First-principles data

Compound	Symmetry	Case	Method	Result	experiment
SrAu2AgAl2	P-3m1, trigonal	-	DFT (PBEsol)	c33 87.68 GPa; c44 30.40 GPa; Hill-averaged Poisson ratio 0.288; longitudinal acoustic velocity (polycrystalline average) 3.797 km s⁻¹; transverse wave speed c_T in a polycrystalline solid 2.073 km s⁻¹; Θ_D (elastic) 250.9 K	-
EuMg2Ge2	Fmmm, orthorhombic	-	DFT (PBEsol)	D(E) averaged from about 0.4 eV below to about 0.4 eV above E_F 1.334 states/eV per atom; spin polarization near the Fermi level 72.42 %; largest local magnetic moment (spin contribution) 6.561 μB	-
Ruddlesden-Popper Ba2SnO4	-	Ru incorporated on the Sn sublattice, 1 in 5	TASK	net spin magnetization integrated over the cell 2 μB; largest local magnetic moment (spin contribution) 1.509 μB	-
ZrS3	P21/m	La substituting for Zr, 1 in 8	vdW-DF2	calculated widest gap in the density of states around E_F 1.125 eV; calculated E_LUMO − E_HOMO 0.000 eV	undoped ZrS3 (ZrSe3 type, P21/m): optical gap = 2.08 eV (single crystal, indirect exciton gap, E perpendicular to b, optical absorption)
Ba3RuCu2O9	P-3m1, trigonal	neutral Ba vacancy (site 1 of 2), 30-atom cell	r2SCAN+rVV10	D(E) averaged from about 0.4 eV below to about 0.4 eV above E_F 0.518 states/eV per atom; spin polarization near the Fermi level 29.10 %; net spin magnetization integrated over the cell 0.942 μB; largest local magnetic moment (spin contribution) 0.347 μB	-
Rb2GeClBr3	Immm	(100) surface, 12.9 Å film	rMS-RPBEl	electron affinity χ 2.98 eV	-
Y3C2(11-20) surface	R-3m, rhombohedral	7.2 Å film	DFT (PBEsol)	γ_surf 1.46 J m⁻²	-
RbBe4As3	P4/mmm, tetragonal	neutral Be vacancy, 32-atom cell, from the pure elements	MACE-MPA-0 (machine-learned potential)	formation energy 0.41 eV	-